Simulation summary

Compound & Space group & Case & Method & Remark & Result \\
\hline
MoO$_2$(acac) on Mo(321) & - & acac: acetylacetonate & RPBE//rev-vdW-DF2 & the same calculation in rev-vdW-DF2 missed its lab check & formation energy w.r.t. Mo(s) + CH$_4$(g) + H$_2$O(g) + H$_2$(g) 2.85 eV \\
ordered Sc$_{0.125}$Al$_{0.875}$N & Cm & chromium interstitial, ordered alloy & hybrid DFT (HSE06) & a lower state may be missing; this method missed its lab check & q$_{max}$ (stable charge states) 3 e; lowest value of q among the stable charge states -1 e \\
Al(C$_2$H$_5$)$_3$Br on Al-terminated Al$_3$Ta(110) & - & - & optB88-vdW//rev-vdW-DF2 & the same calculation in rev-vdW-DF2 missed its lab check & formation energy w.r.t. Al(s) + HBr(g) + CH$_4$(g) + H$_2$(g) 1.22 eV \\
the gas-phase dissociative ionization e⁻ + GaH2Me → GaH2⁺ + CH3 + 2 e⁻ & - & - & B2GP-PLYP-D3(BJ)//ωB97X-D3(BJ) & not checked against measurements & thermodynamic threshold energy at 0 K 10.13 eV \\